DFT results

crystal  symmetry  system  method  remark  result
SnOS  P213  +3% strain along [110], no Poisson relaxation  r2SCAN  doubtful: it includes the strain energy of another functional's geometry  energy relative to the unstrained structure 16.68 meV atom⁻¹
W2Mo2Se5Te3  P3m1  +2.4% shear strain between [11-20] and [1-100]  PET-OMat-S+D3(BJ) (machine-learned potential)  -  energy relative to the unstrained structure 2.214 meV atom⁻¹; shear stress τ 1.404 GPa
gahnite (ZnAl2O4)  -  uniaxially strained by +0.75% along [111]  rigid-ion Morse (force field)  -  energy relative to the unstrained structure 0.530 meV atom⁻¹; uniaxial stress (tension positive) 2.430 GPa
Zn2GeSiN4  Pc  +3% biaxial strain in the (010) plane  PBEsol  doubtful  energy relative to the unstrained structure 22.79 meV atom⁻¹
PtNiGeSi  P21/m  +3% strain along [100], no Poisson relaxation  MACE-MPA-0 (machine-learned potential)  -  energy relative to the unstrained structure 8.933 meV atom⁻¹; uniaxial stress (tension positive) 6.221 GPa
MoSe2  -  2D slab, under an in-plane biaxial strain of +1.5%  Stillinger-Weber (force field)  -  energy relative to the unstrained structure 5.816 meV atom⁻¹; average in-plane stress (tensile positive) 1.900 N/m
rutile-type NiF2  -  (001) biaxial strain, ε = +1.2%  PET-OMat-S (machine-learned potential)  -  energy relative to the unstrained structure 1.742 meV atom⁻¹; mean biaxial stress (tension positive) 1.991 GPa
alpha-MoO3  Pnma  +2% strain along [100], no Poisson relaxation  rev-vdW-DF2  -  energy relative to the unstrained structure 0.025 meV atom⁻¹; uniaxial stress (tension positive) 0.513 GPa
LiMnSeTe  Cm  uniaxially strained by -1.5% along [100]  PET-OMat-S (machine-learned potential)  doubtful: it relaxed to a cell whose proportions differ from the given one's by over 8%  energy relative to the unstrained structure 0.749 meV atom⁻¹; uniaxial stress (tension positive) -0.449 GPa
α-NiS  P63/mmc  uniaxially strained by +2% along [1-100]  SevenNet-l3i5 (machine-learned potential)  -  energy relative to the unstrained structure 0.600 meV atom⁻¹; uniaxial stress (tension positive) 0.648 GPa
Ga3PAs2  P3m1  -3% strain along [1-100], no Poisson relaxation  MACE-MPA-0 (machine-learned potential)  -  energy relative to the unstrained structure 8.179 meV atom⁻¹; uniaxial stress (tension positive) -3.890 GPa
PbZnSSe  P3m1  uniaxially strained by -1.5% along [0001]  rev-vdW-DF2  -  energy relative to the unstrained structure 0.356 meV atom⁻¹; uniaxial stress (tension positive) -0.210 GPa
W2MoN3  Amm2  (010) biaxial strain, ε = +3%  PBE  doubtful  energy relative to the unstrained structure 40.28 meV atom⁻¹
C  R-3m  uniaxially strained by +1% along [1-100]  rev-vdW-DF2  -  energy relative to the unstrained structure 2.702 meV atom⁻¹; uniaxial stress (tension positive) 9.740 GPa
CoNiB  Ima2  (001) biaxial strain, ε = +1.6%  PET-OMat-S (machine-learned potential)  -  energy relative to the unstrained structure 5.171 meV atom⁻¹; mean biaxial stress (tension positive) 5.963 GPa
Ag3Cu3Sn2  Pmm2  +1.5% biaxial strain in the (100) plane, other dimensions held  r2SCAN  doubtful  energy relative to the unstrained structure 4.279 meV atom⁻¹